The etch step (*O)2Si(OH)2 + H2O(g) → (*O)Si(OH)3 + *OH (H2O breaking the Si-O back bond; once the site has reacted with 1 H2O) on α-cristobalite SiO2(101) with 4.9 single silanols per nm² (1.63 nm² cell) was studied in transition-state theory on rev-vdW-DF2//r2SCAN+rVV10 (remark: r2SCAN+rVV10 missed its lab check on barriers; a higher saddle may lie on the way), where its log10 of the rate of crossing the barrier in s⁻¹ (from the gas at 1 Torr, per free site, 250 °C) equals -4.8, its log10 of the rate of crossing the barrier in s⁻¹ (from the gas at 1 Torr, per free site, 600 °C) equals -2.3, its log10 of the rate constant of crossing the barrier in s⁻¹ (from the adsorbed state, 25 °C) equals -9.3, its log10 of the rate constant of crossing the barrier in s⁻¹ (from the adsorbed state, 250 °C) equals -0.2 and its log10 of the rate constant of crossing the barrier in s⁻¹ (from the adsorbed state, 600 °C) equals 4.6.

The reaction Si-H* + HfCl4 → Si-HfCl3* + HCl (ligand exchange on a hydrogen-ended surface) on Si(110), with one H on each top Si atom (1.25 nm² supercell) was studied in transition-state theory on HSE06-D3(BJ)//r2SCAN+rVV10 (remark: not checked against measurements), where its log10 of the rate of crossing the barrier in s⁻¹ (from the gas at 1 Torr, per free site, 100 °C) equals -18.6, its log10 of the rate of crossing the barrier in s⁻¹ (from the gas at 1 Torr, per free site, 200 °C) equals -14.3, its log10 of the rate of crossing the barrier in s⁻¹ (from the gas at 1 Torr, per free site, 300 °C) equals -11.4, its log10 of the rate of crossing the barrier in s⁻¹ (from the gas at 1 Torr, per free site, 400 °C) equals -9.4, its log10 of the rate constant of crossing the barrier in s⁻¹ (from the adsorbed state, 100 °C) equals -13.5 and its log10 of the rate constant of crossing the barrier in s⁻¹ (from the adsorbed state, 200 °C) equals -7.9.

Within transition-state theory on HSE06-D3(BJ)//r2SCAN+rVV10, the reaction Si3H8(g) + H* → SiH3* + Si2H6(g) (exchange with a surface group; the molecule's Si atom gives one of its own H atoms to the leaving group, and takes the surface's) at a surface Si atom on H-covered Si0.5Ge0.5(001)-2×1, strained to the lattice of Si (−2.0%) (2.36 nm² cell) (remark: not checked against measurements; a higher saddle may lie on the way; one random arrangement of the alloy) is found to have a log10 of the rate of crossing the barrier in s⁻¹ (from the gas at 1 Torr, per free site, 400 °C) of -9.4, a log10 of the rate of crossing the barrier in s⁻¹ (from the gas at 1 Torr, per free site, 600 °C) of -6.9, a log10 of the rate of crossing the barrier in s⁻¹ (from the gas at 1 Torr, per free site, 800 °C) of -5.3, a log10 of the rate of crossing the barrier in s⁻¹ (from the gas at 1 Torr, per free site, 1000 °C) of -4.1, a log10 of the rate constant of crossing the barrier in s⁻¹ (from the adsorbed state, 400 °C) of -2.3 and a log10 of the rate constant of crossing the barrier in s⁻¹ (from the adsorbed state, 600 °C) of 1.2.

Within transition-state theory on RPBE//r2SCAN+rVV10, the reaction N-ZrCl3* + NH3 → N-ZrCl2(NH2)* + HCl (co-reactant's ligand exchange; following N-H* + ZrCl4 → N-ZrCl3* + HCl; the grafted Zr is bonded to one N and three NH2 of the surface) on β-Si₃N₄(0001) surface with 6.0 NH₂/nm² and 6.0 NH/nm² (1.50 nm² supercell) (remark: r2SCAN+rVV10 missed its lab check on barriers; the products lie above the transition state; the saddle may be that of another motion) is found to have a log10 of the rate of crossing the barrier in s⁻¹ (from the gas at 1 Torr, per free site, 100 °C) of -10.9, a log10 of the rate of crossing the barrier in s⁻¹ (from the gas at 1 Torr, per free site, 200 °C) of -7.8, a log10 of the rate of crossing the barrier in s⁻¹ (from the gas at 1 Torr, per free site, 300 °C) of -5.7, a log10 of the rate of crossing the barrier in s⁻¹ (from the gas at 1 Torr, per free site, 400 °C) of -4.3, a log10 of the rate constant of crossing the barrier in s⁻¹ (from the adsorbed state, 100 °C) of -3.4 and a log10 of the rate constant of crossing the barrier in s⁻¹ (from the adsorbed state, 200 °C) of 0.0.

The etch step (*Ge)3GeCl + H(g) → (*Ge)2GeHCl + *Ge• (H• breaking the Ge-Ge back bond) on Ge(111) with one Cl on each top Ge atom (1.25 nm² supercell) was studied in transition-state theory on rev-vdW-DF2//r2SCAN+rVV10 (remark: r2SCAN+rVV10 missed its lab check on barriers; semilocal DFT tends to lower or remove radicals' barriers; the saddle may be that of another motion), where its log10 of the rate of crossing the barrier in s⁻¹ (from the gas at 1 Torr, per free site, 25 °C) equals 3.5, its log10 of the rate of crossing the barrier in s⁻¹ (from the gas at 1 Torr, per free site, 250 °C) equals 4.2 and its log10 of the rate of crossing the barrier in s⁻¹ (from the gas at 1 Torr, per free site, 600 °C) equals 4.6.

Within transition-state theory on rev-vdW-DF2//r2SCAN+rVV10, the reaction SiH2Cl2(g) + H* → SiH2Cl* + HCl(g) (exchange with a surface group; the two bonds swap partners) at a surface C atom at a step's edge on H-passivated 4H-SiC(0001) surface with bilayer steps (2.62 nm² supercell) (remark: not checked against measurements) is found to have a log10 of the rate of crossing the barrier in s⁻¹ (from the gas at 1 Torr, per free site, 1100 °C) of -7.4, a log10 of the rate of crossing the barrier in s⁻¹ (from the gas at 1 Torr, per free site, 1350 °C) of -5.6 and a log10 of the rate of crossing the barrier in s⁻¹ (from the gas at 1 Torr, per free site, 1600 °C) of -4.2.